Calculated properties

r2SCAN+U predicts that Zn2MnTa2O8 (space group C2/c) has a mean on site force constant (Zn) of 161 N/m, a mean on site force constant (Mn) of 127 N/m, a mean on site force constant (Ta) of 547 N/m and a mean on site force constant (O) of 226 N/m.
r2SCAN predicts that AlTi<sub>8</sub>C<sub>4</sub> (space group #87) has a plasma energy (a) of 2.0 eV and a plasma energy (c) of 3.7 eV.
r2SCAN predicts that SnTi<sub>3</sub>O<sub>8</sub> (space group #3) (remark: signs depend on the cell's orientation) has an electrons' part of the Pockels coefficient (r41) of 0.36 pm/V, an electrons' part of the Pockels coefficient (r22) of 0.97 pm/V, an electrons' part of the Pockels coefficient (r63) of 0.35 pm/V, an electrons' part of the Pockels coefficient (r43) of 0.21 pm/V, an electrons' part of the Pockels coefficient (r12) of 0.19 pm/V and an electrons' part of the Pockels coefficient (r61) of 0.22 pm/V.
r2SCAN gives V<sub>2</sub>Mg<sub>2</sub>BaO<sub>8</sub> (space group #142) a rms displacement at 298 K (Ba, c) of 0.098 Å, a rms displacement at 298 K (Ba, perpendicular to c) of 0.083 Å, a rms displacement at 298 K (Mg, c) of 0.072 Å, a rms displacement at 298 K (Mg, perpendicular to c) of 0.081 Å, a rms displacement at 298 K (V, c) of 0.069 Å and a rms displacement at 298 K (V, perpendicular to c) of 0.066 Å.
r2SCAN + spin-orbit coupling predicts that conduction-band electrons in ScSrSi<sub>4</sub>N<sub>7</sub> (space group #186) has a Seebeck coefficient at 300 K (doping 1e+18 per cm³) of -565 μV/K, a Seebeck coefficient at 300 K (doping 1e+19 per cm³) of -372 μV/K, a Seebeck coefficient at 300 K (doping 1e+20 per cm³) of -216 μV/K and a Seebeck coefficient at 300 K (doping 1e+21 per cm³) of -95 μV/K.
r2SCAN gives ordered In<sub>0.75</sub>Al<sub>1.25</sub>O<sub>3</sub> (space group #230) (remark: without LO-TO splitting) a top optical phonon of 900 cm-1.
r2SCAN+U gives SrNi<sub>2</sub>P<sub>2</sub>O<sub>8</sub> (space group #2) (T = 600 K) a cubic forces at classical thermal displacements percent of harmonic of 19, a four phonon percent of heat carrying phonons scattering of 21 and a tunnelling percent of conductivity of 39.
r2SCAN+rVV10 predicts that AlAgTeS (space group #9) (T = 300 K) has a median free path (heat carriers) of 19 nm, a median speed (heat carriers) of 1.7 km/s and a median lifetime (heat carriers) of 12 ps.